Calculated properties

| formula | space group | system | method | remark | result |
|---|---|---|---|---|---|
| ScPd2Cu | P4/mmm | Zn substituting for Pd, 1 in 16 | DFT-r2SCAN | - | substitution energy 1.97 eV |
| ordered In₀.₃₇₅Ga₀.₁₂₅Al₀.₅As | Pm | neutral Al monovacancy (site 1 of 4), 32-atom cell | PBEsol+SOC | doubtful | total spin magnetic moment of the cell 1.067 μ_B |
| RhCo₈S₈ | I4/mmm | Fe-on-Co substitution, 1 in 16 | SevenNet-0 (machine-learned potential) | - | substitution energy 0.15 eV |
| Hf₃TaPt₄Si₄ | Pm | - | DFT-PBEsol | - | average volume per atom 15.5 Å³ per atom |
| CuTa₂O₆ | Immm | Sn-on-Ta substitution, 1 in 8 | r²SCAN+D3(BJ)-ATM | - | substitution energy 6.23 eV |
| TiRu₂NiAl₂ | P4mm | Sn-on-Al substitution (next to 5 Al, 4 Ni, 4 Ru and 1 Ti), 1 in 8 | DFT-PBEsol | - | DOS near EF (about ±0.4 eV) 0.427 states/eV per atom |
| trirutile-type NiTa₂O₆ | - | (001) surface, 9.0 Å film | HSEsol | - | largest on-site spin moment 1.742 μ_B |
| MoSeTe | - | Bi substituting for Te in a sheet, 1 in 12 | HSEsol | - | CBM depth below vacuum 4.78 eV |
| Ti₃WSi₈ | C222 | - | HISS+SOC | - | DOS near EF (about ±0.4 eV) 0.252 states/eV per atom |
| HfSeTe | P1 | neutral Hf vacancy (site 1 of 5), 30-atom cell, from the pure elements | HSE06+D3(BJ) | doubtful: it includes the strain energy of another functional's geometry | ΔEf 5.83 eV |
| NiAs-type PtSn | P6₃/mmc | Si-on-Pt substitution, 1 in 16 | SevenNet-0 (machine-learned potential) | - | substitution energy 1.10 eV |
| TiMoSeTe₃ | C2/m | isolated sheet, 1 layer | DFT-HSE06 | - | computed band-gap energy 0.00 eV |
| TiTa2VSi8 | C2 | neutral Si vacancy (next to 2 Si, 2 Ti and 2 V), 36-atom cell, from the pure elements | PET-MAD-S 1.6 (machine-learned potential) | - | ΔEf -0.30 eV |
| HfTa₃C₂As₂ | P3m1 | (112̄0) surface, 8.3 Å film | DFT-r2SCAN | - | nearest-neighbor distance averaged over all atoms 2.267 Å; distance between the top and bottom atomic planes of the slab 7.425 Å; minimum atomic pair distance r_min 2.112 Å |
| Ba₂GeO₂Te₂ | P2₁/m | (010) surface, 15.9 Å film | PET-OMAD-S (machine-learned potential) | - | E_surf 0.33 J/m^2 |
| ordered Ta₀.₅Nb₀.₅Pt₂ | Cmmm | - | r²SCAN-L | doubtful: it includes the strain energy of another functional's geometry | energy relative to the composition-weighted average of TaPt₂ and NbPt₂ in their I4/mmm forms -0.073 meV atom⁻¹ |